Computed values

Crystal, System, Functional, Remark, Shift of the vacuum level from the unmodified surface (against the potential deep in the slab) [eV]
"Cl adsorbed on clean AlN(101̄0), coverage 8.6 nm⁻²", A = 0.93 nm² per surface cell, rev-vdW-DF2//r2SCAN+rVV10, "a rebuilt layer, which a real surface needn't reach", 2.09
restructured a-SiO₂ with OH groups after adsorption of 5.5 HF molecules per nm², A = 1.45 nm² per surface cell, RPBE//r2SCAN+rVV10, "a rebuilt layer, which a real surface needn't reach; one patch of a glass that a learned potential made", 0.49
"(100)-(2×1) Si₀.₅Ge₀.₅ with a single H on each dimer atom, after trading 1.6 H per nm² for F", A = 1.23 nm² per surface cell, rev-vdW-DF2//r2SCAN+rVV10, one random arrangement of the alloy; r2SCAN+rVV10 missed its lab check on level shifts, 0.33
rearranged configuration of clean monoclinic HfO₂(001) after HF adsorption at 0.9 molecules/nm², A = 1.05 nm² per surface cell, HSE06//r2SCAN+rVV10, -, 0.03
HCl adsorbed at 4.5 nm⁻² on hydroxylated bixbyite In₂O₃(111) bearing 3.4 bridge-bonded OH per nm², A = 1.78 nm² per surface cell, RPBE//r2SCAN+rVV10, "a rebuilt layer, which a real surface needn't reach", 2.09
"a rearranged form of amorphous Al2O3 with OH, after adsorbing 0.9 HCl per nm²", 1.11 nm² cell, rev-vdW-DF2//r2SCAN+rVV10, "a rebuilt layer, which a real surface needn't reach; one patch of a glass that a learned potential made", 0.90
"initially unpassivated, dimerized silicon (100) in the buckled p(2×2) structure, after taking up 6.8 HCl per nm² by adsorption", A = 1.18 nm² per surface cell, rev-vdW-DF2//r2SCAN+rVV10, "a rebuilt layer, which a real surface needn't reach; r2SCAN+rVV10 missed its lab check on level shifts", 0.44
"(101̄0) face of beta-Si₃N₄, initially pristine, after chlorine adsorption to a coverage of 13.6 atoms per nm²", A = 1.32 nm² per surface cell, r2SCAN+rVV10, "a rebuilt layer, which a real surface needn't reach", 0.14
"initially bare Ge(100), with buckled dimers (p(2×2)), after adsorbing 3.1 Br per nm²", 1.28 nm² cell, HSE06//r2SCAN+rVV10, r2SCAN+rVV10 missed its lab check on level shifts, 0.81
"initially bare anatase TiO2(101), after adsorbing 0.9 HF per nm²", 1.16 nm² cell, HSE06//r2SCAN+rVV10, -, 0.12
formerly bare MgO(100) after exchanging 2.8 O per nm² for Br at 2 Br per O, A = 1.41 nm² per surface cell, HSE06//r2SCAN+rVV10, "a rebuilt layer, which a real surface needn't reach", 2.42